First-principles data

[DFT (r2SCAN)] SrTiNi2 (P4/mmm, No. 123): Sr 4d partial density of states at the Fermi level per eV per Sr atom = 0.45, Ti 3d partial density of states at the Fermi level per eV per Ti atom = 1.06, Ni 3d partial density of states at the Fermi level per eV per Ni atom = 0.36